When NaSn0.5Mn0.5S2 (alloy, trigonal, R-3m) is measured, the band gap is 0.7 eV. Calculations on MnNa₂S₄Sn (P2/m) (element: Mn) with r2SCAN+U (U by linear response) yield a band gap by r2SCAN+U, with its own U and no V of 0.40 eV.